DFT results

formula & symmetry & system & theory & remark & result \\
\hline
CsZnBiBr6 & P312, No. 149 & - & DFT-r2SCAN & - & electron effective mass m* 1.06 m_e \\
Zn4SSe2Te & R3m, No. 160 & - & DFT-HSE06 & - & N(E) within ~0.2 eV of EF 0.128 states/eV per atom \\
MgZn3S2Te2 & R3m, No. 160 & - & DFT-PBEsol & - & enthalpy of formation -0.61 eV per atom \\
Pb2CdI6 & P-31m, No. 162 & -2.25% biaxial strain in the (0001) plane, other dimensions held & HSE06+D3 & - & lowest ω_opt(Γ) (< 0 if imaginary) 16.89 cm-1 \\
Cd3Hg2S5 & R3m, No. 160 & -3% uniaxial strain along [0001] & r2SCAN+D3(BJ) & - & average volume per atom 25.0 Å³ per atom \\
InGaAl2N4 & P-42m, No. 111 & - & DFT-r2SCAN & - & lattice constant a 4.558 angstrom; c 4.558 angstrom; mass per unit volume 5.165 g/cm³; avg. NN distance rNN 1.944 angstrom \\
Sn4Se3Te & Pmmm, No. 47 & - & PET-MAD-S 1.6 (machine-learned potential) & - & enthalpy of formation -0.37 eV per atom \\
SnCdS2 & R-3m, No. 166 & on the lattice of SnHgS2 & DFT-HSE06 & doubtful: it relaxed to a cell whose proportions differ from the given one's by over 8%; without LO-TO splitting & highest optical phonon frequency at Γ 349 cm-1 \\